Computed values

Formula, Symmetry, System, Theory, Result
BiCuMo2O8, I-4, -, r²SCAN+rVV10, crystallographic density Dx 6.66 g/cm3; energy relative to competing phases 34 meV per atom; E_coh 5.22 eV atom⁻¹
CdMnGa4S8, P-4, "double counting: following, kelvin: 600", PBEsol+DMFT at 600 K, relative spectral weight of the magnetic ions at the poorer edge of that gap 5 %
MnTiSe2, P-3m1, -, r2SCAN meta-GGA, total magnetic moment per atom 0.00 Bohr magnetons per atom
NdBO3, R-3c, -, r2SCAN meta-GGA, crystallographic density Dx 5.07 g/cm3; energy relative to competing phases 60 meV per atom
CdAs2P2, P21/c, -, r2SCAN meta-GGA, first-step O2 uptake by mass 11.5 %
Cr2VO5, C2/c, -, r²SCAN+U, crystallographic density Dx 4.87 g/cm3; energy relative to competing phases 29 meV per atom
K4Ta3O8(OH)2, Amm2, -, r2SCAN meta-GGA, K0 122 GPa
Ba2GdCu4O8, Cmmm, -, r2SCAN meta-GGA, calculated electronic band gap 0.00 eV